Task: estimate the PBEsol ΔSCF on r²SCAN+rVV10 geometries result for a B atom (in B2H5; bonded to 3 H and B, and to N of the surface; B-B 1.85 Å, B-surface N 1.54 Å) of reacted B2H6 (split into B2H5 (on N and Si) and H (on Si)) on bare β-Si3N4(0001) (coverage 0.67 per nm²) (remark: its lab check passed, but had no case like this; the surface is metastable, as it has a lower form; other products may be lower).
Answer: core-level B 1s binding energy (from the vacuum level of the adsorbate-free surface, calibrated to one measured line) 196.71 eV

Q: What does a mean-field microkinetic model on rev-vdW-DF2 (worse than guessing on published processes) give for thermal-mode ALD Pt on Pt(111) (precursor: PtF₆, co-reactant: CH₃CH₂OH) (doses: 10 Pa for 2 s then 100 Pa for 10 s, with 5 s purges) (remark: this model missed its lab check; no growth of Pt, with solid C favoured; that may be false, as this functional puts deposition too far uphill)?
A: The net Pt growth per cycle (200 °C) is 0.00 atoms/nm² and the net Pt growth per cycle (300 °C) is 0.00 atoms/nm².

Q: What does HSE06 ΔSCF on r²SCAN+rVV10 geometries give for a surface Si atom (bonded to 3 Si, and to Mo of the adsorbate; 0.2 Å below the adsorbate-free surface's top heavy atom; one of 2 alike) beside reacted MoCl5 (split into Cl3Mo (on Si) and 2 × Cl (on Si)) on clean Si(100)-p(2×2) surface with asymmetric dimers (areal coverage of 0.85 per square nanometer) (remark: its lab check passed, but had no case like this; other products may be lower)?
A: The core-level Si 2p3/2 binding energy (from the vacuum level of the adsorbate-free surface, calibrated to one measured line) is 103.99 eV and the core-level Si 2p3/2 binding-energy shift (relative to the substrate's own line) is -0.30 eV.

Q: What does PBEsol ΔSCF on r²SCAN+rVV10 geometries give for a Si atom (bonded to 2 Cl, and to O of the surface) of intact adsorbed SiCl2 on α-quartz SiO2(0001) with 9.7 geminal silanols per nm² (coverage 0.70 per nm²) (remark: its lab check passed, but had no case like this)?
A: The core-level Si 2p3/2 binding energy (from the vacuum level of the adsorbate-free surface, calibrated to one measured line) is 107.62 eV and the core-level Si 2p3/2 binding-energy shift (relative to the substrate's own line) is -0.82 eV.